Computed values

Formula; Symmetry; System; Theory; Result
triclinic CaCd₂ZnO₄; P1; -; MACE-MPA-0 (machine-learned potential); E_f -1.69 eV per atom
HfSe2; -; sheet; HSE06; theoretical band-gap energy 1.33 eV
Pb2ZrTiO6; Amm2; -2.25% biaxial strain in the (001) plane, other dimensions held; MACE-MPA-0 (machine-learned potential); "E_strain 12.69 meV/atom; average in-plane normal stress (+ tensile, − compressive) -6.349 GPa"
monoclinic TiNb₃O₈; P2/m; -; PET-OMat-S (machine-learned potential); "G_VRH 102.2 GPa; Young's modulus (Voigt–Reuss–Hill average) 265.6 GPa; Poisson's ratio (Hill) 0.300; isotropic aggregate V_P 8.223 km s⁻¹; isotropic aggregate V_S 4.393 km s⁻¹; Debye temperature from elastic wave velocities 640.2 K"
cubic Cd₂LiGe; F4̄3m; at 4.5 GPa; r2SCAN+D3(BJ); volume 17.7 Å³/atom
orthorhombic magnesium manganite; Fddd; -; PBE; "lattice parameter a 8.056 Å; b 8.154 Å; unit cell dimension c 9.526 Å; calculated density 4.207 g/cm³; average nearest-neighbor distance ⟨d_NN⟩ 1.932 Å"
SrFe2ZrO6; P4/mmm; -; r2SCAN+rVV10; net magnetization 0.74 μB per atom
triclinic TlKAs₂F₁₂; P1̄; -; PET-MAD-S 1.6 (machine-learned potential); lowest zone-center optical phonon frequency (negative if imaginary) 41.91 cm-1
orthorhombic PdNi₆In₅; Imm2; +2% equibiaxial strain in (001), other strain components zero; SevenNet-l3i5 (machine-learned potential); "E_strain 10.30 meV/atom; average in-plane normal stress (+ tensile, − compressive) 4.605 GPa"
PbSn; F222; -0.5% biaxial strain in the (100) plane; PBEsol; "lattice parameter a 3.216 Å; b 8.408 Å; unit cell dimension c 42.78 Å; calculated density 9.357 g/cm³; average nearest-neighbor distance ⟨d_NN⟩ 3.081 Å; shortest center-to-vertex distance in the Pb coordination polyhedron 3.087 Å"
monoclinic BaSr₂Sn₃O₆; C2; under biaxial strain of -1.2% in the (001) plane; PET-OMat-S (machine-learned potential); volume 18.5 Å³/atom
rhombohedral lithium nitrate; R3̄c; uniaxial [112̄0] strain of -0.5%; PBEsol; "E_strain 0.136 meV/atom; uniaxial stress (tension positive) -0.472 GPa"